Computed values

formula	system	theory	remark	¹¹⁵In NQCC (C_Q) [MHz]	η_Q
low-density non-crystalline InGaZnO4 (mass density 5.24 g/cm³)	In atom (bonded to 6 O; 3.47 Å from the defect) at an O vacancy holding one H (charge +1; as H on metal; the missing O was bonded to 1 In, 1 Ga and 1 Zn; nearest metals Ga at 1.6 Å, Zn at 2.1 Å, In at 2.5 Å, Zn at 3.0 Å and In at 3.6 Å)	DFT-r2SCAN	such values missed their lab check, which had only other elements; a learned potential made the glass	194	0.61